Within MACE-MPA-0 (machine-learned potential), BaAg2Sn3 (space group P6/mmm) is found to have a Voigt–Reuss–Hill shear modulus of 13.42 GPa, a Hill Young's modulus EH of 36.12 GPa, an elastic tensor component C11 of 57.17 GPa, an elastic tensor component C12 of 27.32 GPa, an elastic tensor component C13 of 28.46 GPa and an elastic tensor component C33 of 72.01 GPa.

tetragonal Al3P2Bi (space group No. 115) was studied in PET-MAD-S 1.6 (machine-learned potential), where its Voigt–Reuss–Hill shear modulus equals 37.25 GPa, its Hill Young's modulus EH equals 94.17 GPa, its elastic tensor component C11 equals 117.8 GPa, its elastic tensor component C12 equals 32.30 GPa, its elastic tensor component C13 equals 49.45 GPa and its elastic tensor component C33 equals 100.9 GPa.

Within DFT (r2SCAN), monoclinic In3PAsSb (space group No. 8) is found to have a Voigt–Reuss–Hill shear modulus of 28.06 GPa, a Hill Young's modulus EH of 71.98 GPa, a Voigt-Reuss-Hill Poisson ratio ν_VRH of 0.283, a Vickers hardness (empirical model) of 4.236 GPa, an aggregate compressional wave velocity VP of 4.159 km/s and a vt (polycrystal) of 2.289 km/s.

TaCu3 (space group Pm-3m) was studied in SevenNet-0 (machine-learned potential), where its Voigt–Reuss–Hill shear modulus equals 49.81 GPa, its Hill Young's modulus EH equals 136.6 GPa, its elastic tensor component C11 equals 231.7 GPa, its elastic tensor component C12 equals 149.0 GPa, its elastic tensor component C44 equals 56.42 GPa and its Voigt-Reuss-Hill Poisson ratio ν_VRH equals 0.371.

tetragonal Y2GaAl (space group No. 123) was studied in PET-OMAD-S (machine-learned potential), where its Voigt–Reuss–Hill shear modulus equals 34.48 GPa, its Hill Young's modulus EH equals 87.59 GPa, its elastic tensor component C11 equals 84.82 GPa, its elastic tensor component C12 equals 53.07 GPa, its elastic tensor component C13 equals 53.17 GPa and its elastic tensor component C33 equals 82.93 GPa.

Mg2ScSn (space group P4/mmm) was studied in PET-OMAD-S (machine-learned potential), where its Voigt–Reuss–Hill shear modulus equals 40.48 GPa, its Hill Young's modulus EH equals 97.08 GPa, its elastic tensor component C11 equals 98.19 GPa, its elastic tensor component C12 equals 50.11 GPa, its elastic tensor component C13 equals 22.80 GPa and its elastic tensor component C33 equals 99.12 GPa.

Within PET-OMat-S (machine-learned potential), β′-TiCu4 is found to have a Voigt–Reuss–Hill shear modulus of 47.70 GPa, a Hill Young's modulus EH of 128.2 GPa, an elastic tensor component C11 of 176.2 GPa, an elastic tensor component C12 of 105.9 GPa, an elastic tensor component C13 of 124.1 GPa and an elastic tensor component C33 of 170.1 GPa.

monoclinic InAl7N5As2P (space group No. 6) was studied in DFT-PBEsol, where its Voigt–Reuss–Hill shear modulus equals 53.13 GPa, its Hill Young's modulus EH equals 138.3 GPa, its maximum phonon frequency at Γ (simulation cell) equals 706.4 cm-1, its InAl7N5P3–InAl7N5As3 mixing energy (Pm endmembers as reference) equals 8.289 meV per atom, its Voigt-Reuss-Hill Poisson ratio ν_VRH equals 0.301 and its Vickers hardness (empirical model) equals 8.023 GPa.